Sn substituting for one Si atom at a depth of 5.1 Å in Si/Ti-terminated Ti5Si3(0001) by r2SCAN+rVV10 on rescaled rev-vdW-DF2 geometries (remark: the same calculation in rev-vdW-DF2 missed its lab check on pure metals; the slab may have a lower magnetic state) -> substitution energy (Sn taken from solid α-Sn, Si returned to solid Si) 1.49 eV